- W(NtBu)2(NMe2)2 adsorbed on amorphous SiO2 with 4.1 OH per nm², coverage 0.34 × 10¹⁴ cm⁻², molecular state: HSE06-D3//r²SCAN+rVV10 (remark: the same calculation in r2SCAN+rVV10 missed its lab check; one small patch, and a learned potential made the glass; the surface is metastable, as it has a lower form) adsorption energy (negative if bound) -1.35 eV
- low-density amorphous InGaZnO₄ (5.53 g/cm³), Zn atom (bonded to 4 O; 3.77 Å from the defect) at an O vacancy holding one H (charge -1; as H on metal; the missing O was bonded to 3 In and 1 Zn; nearest metals In at 1.7 Å, Zn at 2.0 Å, In at 2.5 Å, In at 2.7 Å and In at 2.8 Å): DFT (r2SCAN) (remark: not checked against measurements; a learned potential made the glass; it may ionize in a larger cell; metals trap two of the electrons, and in HSE06 such forms are almost never as stable as charge +1; without the cell's charged background, about 0.2 eV higher per unit of positive charge; with the core hole its sign may differ) Zn 1s binding energy shift in the initial-state approximation, relative to the Zn mean in the pristine film -0.07 eV, initial-state Zn 1s core-level binding energy shift relative to the same atom in the defect-free structure -0.29 eV